{"compound": "PrGdCu2O2Se2", "space_group": "#99", "method": "r2SCAN", "shortest Gd–O distance [Å]": 2.27, "shortest Pr–O distance [Å]": 2.36, "shortest Cu–Se distance [Å]": 2.49}
{"compound": "Cs4Re6S13", "space_group": "#15", "method": "r2SCAN+rVV10", "minimum S–S interatomic distance [Å]": 2.10, "shortest Re–S distance [Å]": 2.38, "shortest Cs–S distance [Å]": 3.27}
{"compound": "C21H24O8S2", "space_group": "#1", "method": "r2SCAN+rVV10", "shortest C–H distance [Å]": 1.08, "minimum C–C interatomic distance [Å]": 1.38, "shortest C–O distance [Å]": 1.42, "shortest O–S distance [Å]": 1.43}
{"compound": "RbNaHfBr6", "space_group": "#163", "method": "r2SCAN+rVV10", "shortest Hf–Br distance [Å]": 2.62, "shortest Na–Br distance [Å]": 2.92, "shortest Rb–Br distance [Å]": 3.36}
{"compound": "EuPt2InSi", "space_group": "#129", "method": "r2SCAN", "shortest Pt–Si distance [Å]": 2.35, "shortest Pt–In distance [Å]": 2.80, "shortest Eu–Pt distance [Å]": 3.23}
{"compound": "K2Hg3Br8", "space_group": "C2/m", "method": "r2SCAN+rVV10", "shortest Hg–Br distance [Å]": 2.47, "shortest K–Br distance [Å]": 3.24}
{"compound": "Ag2CuCdBr6", "space_group": "P1", "method": "r2SCAN+rVV10", "shortest Cu–Br distance [Å]": 2.45, "shortest Cd–Br distance [Å]": 2.65, "shortest Ag–Br distance [Å]": 2.68}
{"compound": "YRuPd2B", "space_group": "#123", "method": "r2SCAN", "shortest Ru–B distance [Å]": 2.09, "shortest Pd–B distance [Å]": 2.13, "shortest Y–Pd distance [Å]": 2.98}
{"compound": "LaPdSn2", "space_group": "#11", "method": "r2SCAN", "shortest Pd–Sn distance [Å]": 2.61, "shortest La–Sn distance [Å]": 3.38}
{"compound": "Sc3MgN", "space_group": "#8", "method": "r2SCAN", "shortest Sc–N distance [Å]": 2.21, "minimum Sc–Sc interatomic distance [Å]": 3.06, "shortest Sc–Mg distance [Å]": 3.19}
{"compound": "Nb2Fe5GaB2", "space_group": "#127", "method": "r2SCAN", "shortest Fe–B distance [Å]": 2.10, "shortest Nb–B distance [Å]": 2.46, "shortest Fe–Ga distance [Å]": 2.49}
{"compound": "AlV2Te4", "space_group": "#227", "method": "r2SCAN+rVV10", "shortest Al–Te distance [Å]": 2.63, "shortest V–Te distance [Å]": 2.79}
{"compound": "YAl", "space_group": "#221", "method": "r2SCAN", "shortest Y–Al distance [Å]": 3.12}
{"compound": "TiF4", "space_group": "C2/c", "method": "r2SCAN+rVV10", "shortest Ti–F distance [Å]": 1.74}
{"compound": "Pb4Hf2Sb2O13", "space_group": "#44", "method": "r2SCAN", "shortest Sb–O distance [Å]": 1.97, "shortest Hf–O distance [Å]": 2.04, "shortest Pb–O distance [Å]": 2.30}
{"compound": "RhSbSe", "space_group": "Pca21", "method": "r2SCAN", "shortest Rh–Se distance [Å]": 2.56, "shortest Rh–Sb distance [Å]": 2.60}
{"compound": "Rh2CrIn", "space_group": "Fm-3m", "method": "r2SCAN", "shortest Rh–Cr distance [Å]": 2.70, "shortest Rh–In distance [Å]": 2.70}
{"compound": "SrCaPt2Sn4", "space_group": "#38", "method": "r2SCAN", "shortest Pt–Sn distance [Å]": 2.76, "shortest Ca–Pt distance [Å]": 3.13, "shortest Sr–Pt distance [Å]": 3.15}
{"compound": "Cs3KTh2Te6", "space_group": "#12", "method": "r2SCAN+rVV10", "shortest Th–Te distance [Å]": 2.97, "shortest K–Te distance [Å]": 3.44, "shortest Cs–Te distance [Å]": 3.68}
{"compound": "Sr2SnGeSe4", "space_group": "#10", "method": "r2SCAN+rVV10", "shortest Ge–Se distance [Å]": 2.94, "shortest Sn–Se distance [Å]": 3.01, "shortest Sr–Se distance [Å]": 3.05}
{"compound": "YTiS3", "space_group": "#62", "method": "r2SCAN", "shortest Ti–S distance [Å]": 2.47, "shortest Y–S distance [Å]": 2.73}
{"compound": "RbHg2ZnF8", "space_group": "#2", "method": "r2SCAN", "shortest Zn–F distance [Å]": 1.91, "shortest Hg–F distance [Å]": 2.06, "shortest Rb–F distance [Å]": 2.69}
{"compound": "MgRhIrGa", "space_group": "#216", "method": "r2SCAN", "shortest Ir–Ga distance [Å]": 2.63, "shortest Mg–Rh distance [Å]": 2.63, "shortest Rh–Ga distance [Å]": 2.63}
{"compound": "Ca3Cd2In", "space_group": "#65", "method": "r2SCAN", "shortest Ca–Cd distance [Å]": 3.30, "shortest Ca–In distance [Å]": 3.31}
{"compound": "CaNi2Al", "space_group": "#59", "method": "r2SCAN", "shortest Ni–Al distance [Å]": 2.38, "shortest Ca–Ni distance [Å]": 2.86}
{"compound": "Sr2YPd4Sn3", "space_group": "#115", "method": "r2SCAN", "shortest Pd–Sn distance [Å]": 2.64, "shortest Y–Pd distance [Å]": 2.83, "shortest Sr–Pd distance [Å]": 3.46}
{"compound": "Na4LiBr5", "space_group": "R-3m", "method": "r2SCAN+rVV10", "shortest Li–Br distance [Å]": 2.80, "shortest Na–Br distance [Å]": 2.93}
{"compound": "Nb5Bi4", "space_group": "#87", "method": "r2SCAN", "shortest Nb–Bi distance [Å]": 2.89, "minimum Nb–Nb interatomic distance [Å]": 2.95}
{"compound": "TiAu4In", "space_group": "#47", "method": "r2SCAN", "minimum Au–Au interatomic distance [Å]": 2.76, "shortest Ti–Au distance [Å]": 2.83, "shortest Au–In distance [Å]": 2.91}
{"compound": "KS2AtO8", "space_group": "#12", "method": "r2SCAN", "shortest S–O distance [Å]": 1.44, "shortest At–O distance [Å]": 2.22, "shortest K–O distance [Å]": 2.69}
{"compound": "CsPbBO3", "space_group": "#198", "method": "r2SCAN", "shortest B–O distance [Å]": 1.38, "shortest Pb–O distance [Å]": 2.24, "shortest Cs–O distance [Å]": 3.01}
{"compound": "NiPt2F8", "space_group": "#12", "method": "r2SCAN+U", "shortest Pt–F distance [Å]": 1.95, "shortest Ni–F distance [Å]": 1.96}